According to PBEsol+U, trigonal Pb3Hg3Sb2WO14 (No. 150) has a hole mass (harmonic mean over directions) of 1.564 m_e.